First-principles data

Crystal	Symmetry	System	Functional	Remark	Result
β-silicon nitride	#176	bismuth-for-silicon substitution (Bi_Si), charge -2, spin 1/2, about Cs symmetry, nucleus: N with 2 Si at 1.67 Å and 1 Bi at 2.17 Å, 2.17 Å from the atom with the most spin	r2SCAN on HSE06 geometries	in a test radical the isotropic part was over 25% off the all-electron value	isotropic ¹⁴N hyperfine coupling a -0.39 MHz; axial ¹⁴N hyperfine coupling b (A∥ = a + 2b) 1.20 MHz
In2O3 in the amorphous state	-	In atom (with a share of the trapped electrons; neighbours O at 2.14, 2.22, 2.22 and 2.29 Å; nearest metal In at 3.04 Å; 1.91 Å from the defect) at an O vacancy (charge 0; the missing O was bonded to 4 In; nearest metals In at 1.9 Å, In at 2.0 Å, In at 2.4 Å, In at 2.5 Å and In at 3.6 Å)	HSE06 ΔSCF on r2SCAN geometries	not checked against measurements; a learned potential made the glass; it may ionize in a larger cell	core-level In 3d binding-energy shift (relative to its element's mean in the defect-free film) -0.43 eV
adsorbed AlH(CH3)Cl on Al-terminated NiAl(100)	-	-	r2SCAN+rVV10//rev-vdW-DF2	the same calculation in rev-vdW-DF2 missed its lab check on binding energies	harmonic free energy of adsorption at 10 Pa (200 °C) -1.43 eV; harmonic free energy of adsorption at 10 Pa (300 °C) -1.16 eV; harmonic free energy of adsorption at 10 Pa (400 °C) -0.90 eV
hafnia	#29	nitrogen-for-oxygen substitution paired with a strontium-for-hafnium substitution (N_O–Sr_Hf), in its lowest form at each charge	HSE06 hybrid DFT	the supercell may bias an open shell's anisotropy; not checked against measurements	transition level above the valence band top at a hydrostatic volume change of -1.5% (0/-1) 2.175 eV; transition level above the valence band top at a hydrostatic volume change of +1.5% (0/-1) 2.280 eV; transition level above the valence band top at -2% biaxial strain in the (001) plane (0/-1) 2.136 eV; transition level above the valence band top at +2% biaxial strain in the (001) plane (0/-1) 2.326 eV; transition level above the valence band top at -1% strain under uniaxial stress along [100] (0/-1) 2.204 eV; transition level above the valence band top at +1% strain under uniaxial stress along [100] (0/-1) 2.248 eV
α-aluminum oxide	-	hafnium-for-aluminum substitution paired with a zirconium-for-aluminum substitution (Hf_Al–Zr_Al), charge -1, spin 1/2, about C1 symmetry, nucleus: O with 3 Al at 1.83 to 2.12 Å and 1 Hf at 2.12 Å, 3.29 Å from the atom with the most spin	r2SCAN on HSE06 geometries	-	quadrupole coupling eQVzz/h of ¹⁷O 2.62 MHz; net spin on the atom (in its Voronoi cell) 0.049 electrons
substitutional N on an O site near the amorphous Al2O3/amorphous InGaZnO4 interface	-	2.6 Å into the amorphous Al2O3 from interface 2, at a site bonded to 2 Al	HSE06 hybrid DFT	one site in one model; a metastable level; the glass itself may hold the carrier; not converged with the cell's size; its depth differs with its charge; this method missed its lab check	transition level above valence band of amorphous InGaZnO4 (+3/+2) 0.52 eV; transition level below conduction band of amorphous InGaZnO4 (+3/+2) 2.10 eV; transition level above valence band of amorphous Al2O3 (+3/+2) 0.30 eV; transition level below conduction band of amorphous Al2O3 (+3/+2) 5.14 eV
chlorine diffusion from below toward the θ-CuAl2(001) surface with Al termination	-	1.4 Cl atoms/nm², from its most stable site 2.15 to 5 Å deep to that up to 2.15 Å deep	r2SCAN+rVV10 + harmonic transition-state theory on rescaled rev-vdW-DF2 geometries and vibrations	not checked against measurements; metastable, as a structure with a displaced host atom lies lower	log10 of the rate constant in s⁻¹ (200 °C) 5.6; log10 of the rate constant in s⁻¹ (300 °C) 6.9; log10 of the rate constant in s⁻¹ (400 °C) 7.7
product complex of the gas-phase ligand exchange MoO2(acac)2 + SiH2Cl2 → MoO2(acac)Cl + SiH2ClOC(CH3)(CHC(CH3)(O))	-	singlet; acac: acetylacetonate	ωB97X-D3(BJ)	-	Mo-O distance (bond that the reaction breaks) 4.28 Å; Mo-O Mayer bond order (bond that the reaction breaks) 0.00; Si-Cl distance (bond that the reaction breaks) 6.23 Å; Si-Cl Mayer bond order (bond that the reaction breaks) 0.00; Mo-Cl distance (bond that the reaction forms) 2.31 Å; Mo-Cl Mayer bond order (bond that the reaction forms) 0.97